Calculated properties

SCAN gives Pb8S3Se4Te (P4/mmm) (remark: doubtful: the gap is so narrow that the bands may be inverted) a m_e* of 0.15 m_e.
r2SCAN meta-GGA predicts that tetragonal Sr3AlO4F (I4/mcm) has a cell volume per atom of 14.2 Å³ per atom.
rVV10 predicts that trigonal ZrMo4Se10 (P-3m1) has a cell volume per atom of 21.9 Å³ per atom.
PET-OMat-S (machine-learned potential) predicts that cubic CrMn2Ni (Fm-3m) (remark: without LO-TO splitting) has an ω_max(Γ) of 226 1/cm.
r2SCAN-L gives Mg3MoN3 (Cmcm) (-0.8% biaxial strain in the (001) plane) a mean density of states in a window of roughly ±0.4 eV centred on E_F of 0.098 states/eV per atom, an E_strain of 1.655 meV atom⁻¹ and a mean in-plane stress (negative in compression) of -2.666 GPa.
GGA-PBEsol predicts that NbHf2SiC4 (P3m1) has a ΔE_f of -0.06 eV/atom.
r2SCAN meta-GGA predicts that trigonal BaAl2Zr2O8 (P-3) has a single-crystal elastic constant C13 of 53.07 GPa, a single-crystal elastic constant C33 of 97.24 GPa, a single-crystal elastic constant C44 of 19.66 GPa, a Poisson's ratio (Voigt–Reuss–Hill average) of 0.352, a v_L (polycrystal) of 5.358 km s⁻¹ and an isotropic aggregate V_S of 2.557 km s⁻¹.
r2SCAN meta-GGA predicts that tetragonal MnFe2Pt2Pd5 (P4/mmm) (at the lattice parameters of MnFe2Pt2Ni5) has an average nearest-neighbor distance of 2.524 Å and a mean bond length between the Pd site and its 12 nearest neighbours of 2.593 Å.
RPA@r2SCAN predicts that hexagonal Ti4Ni3 (P6/mmm) has a ΔE_f of -0.28 eV/atom.
GGA-PBEsol gives monoclinic PbHg5Se6 (C2/m) an isotropic shear modulus μ (Hill approximation) of 21.60 GPa, a Young's modulus E in the Hill approximation of 58.33 GPa, a Poisson's ratio (Voigt–Reuss–Hill average) of 0.350, a v_L (polycrystal) of 3.084 km s⁻¹, an isotropic aggregate V_S of 1.481 km s⁻¹ and an elastic-constant Debye temperature T_D of 172.7 K.
GGA-PBEsol predicts that PtCo3 (Pm-3m) (-0.8% biaxial strain in the (110) plane) has a density ρ of 13.32 g/cc, an average nearest-neighbor distance of 2.529 Å, a shortest Pt nearest-neighbour distance of 2.529 Å, a longest center-to-vertex distance in the Pt coordination polyhedron of 2.563 Å and a strain perpendicular to the (110) plane of 0.561 %.
r2SCAN meta-GGA predicts that rhombohedral RbYIn2Br6 (R3) (under biaxial strain of +1.6% in the (10-10) plane, other dimensions fixed) has an E_strain of 1.244 meV atom⁻¹ and a mean in-plane stress (negative in compression) of 0.351 GPa.